Simulation summary

BaCaCdAs2 in Cmc21 by r²SCAN => hole effective mass (harmonic mean over directions) 0.269 m_e
Tl2PbGeBr6 in R3 by MS0 => hole effective mass (harmonic mean over directions) 0.348 m_e
ScAl5N6 in P3m1 by HSE (remark: doubtful) => hole effective mass (harmonic mean over directions) 1.442 m_e
KAlSe2 in I-42d by r²SCAN => hole effective mass (harmonic mean over directions) 0.788 m_e, frequency of the highest optical mode at Γ in the computed cell 378.7 cm⁻¹
MgSnSb2 in I-42d by r²SCAN => hole effective mass (harmonic mean over directions) 0.144 m_e, G_VRH 18.57 GPa, Young's modulus (Voigt–Reuss–Hill average) 48.38 GPa, C11 57.13 GPa, C12 32.48 GPa
CdBeSe2 in Cm by GGA-PBEsol => hole effective mass (harmonic mean over directions) 0.314 m_e, G_VRH 27.75 GPa, Young's modulus (Voigt–Reuss–Hill average) 72.58 GPa, Poisson's ratio (Hill) 0.308, vL (polycrystal) 4.342 km s⁻¹
Na2PbSnCl6 in R3 by r²SCAN => hole effective mass (harmonic mean over directions) 1.576 m_e
ordered YOCl0.5I0.5 in P4mm by mBEEF => hole effective mass (harmonic mean over directions) 0.781 m_e